## NV⁻ in diamond with side Si at (+1, +1, 0)% strain, 0.7% ¹³C and 10% ²⁹Si
PBE (216 sites) and PyCCE results
contact coupling a of ¹³C at C1: 123 MHz
nuclear memories per centre: 0.322
Ramsey time T2*: 2.60 µs
Hahn-echo time T2: 1.42 ms